Calculated properties

Calculations on a threefold-coordinated Si atom with one dangling bond and three Si neighbours, near the interface between HfSiO4 and Si(001) (0.5 Å into the Si from interface 2, the lower (001) face of Si against HfSiO4, total charge 0, reaction: Si• + HF → Si-F + H) with HISS (remark: one path at one site in one model; not checked against measurements) yield a reaction energy at infinite separation of reactants and products of 0.19 eV.

Calculations on an N dangling bond (backed by three Ga) near the interface of Si3N4 on the polar faces of GaN (0.9 Å into the GaN from interface 2, the N face, (000-1), of GaN against Si3N4, total charge 0, reaction: N• + H2 → N-H + H) with r2SCAN+rVV10 (remark: one path at one site in one model; not checked against measurements) yield a reaction energy at infinite separation of reactants and products of 0.01 eV.

Calculations on a threefold-coordinated Si atom with one dangling bond and three Si neighbours, near the interface between Al2O3 and Si(001) (0.5 Å into the Si from interface 2, the lower (001) face of Si against Al2O3, total charge 0, reaction: Si• + HF → Si-F + H) with RPBE (remark: one path at one site in one model; an end point may not be fully relaxed; not checked against measurements) yield a reaction energy at infinite separation of reactants and products of 0.35 eV.

With HSE06, we obtain for a Si DB with 3 O back-bonds near a nitrided SiO2/Si0.75Ge0.25(110) interface (Si0.75Ge0.25 strained to Si) (6.1 Å into the amorphous SiO2 from interface 1, total charge 0, reaction: Si• + HF → Si-F + H) (remark: one path at one site in one model; not checked against measurements) a reaction energy at infinite separation of reactants and products of -0.97 eV.